the (0 1 0) AsGa5N6 surface [Cmc2_1] was studied in r2SCAN+rVV10, where its surface energy equals 0.2 J/m2.
Within r2SCAN, the (1 1 1) Ag2CaSi2 surface [Pmma] is found to have a surface energy of 0.9 J/m2.